First-principles data

HSE06 gives the (11-20) face of BaInGe [P3m1] (9.1 Å slab) an E_vac − EF of 3.6 eV.
LAK predicts that In2Al3P4Sb [R3m] has a computed minimum vertical band gap of 1.311 eV.